First-principles data

Formula; Case; Method; Remark; ¹⁷O QCC (C_Q) [MHz]; Quadrupolar asymmetry
a-InGaZnO4; O atom (bonded to 2 Ga and 2 Zn at 1.87 to 2.36 Å), defect-free, quenched sample 5; r2SCAN; "such values missed their lab check; a learned potential made the glass"; -3.52; 0.67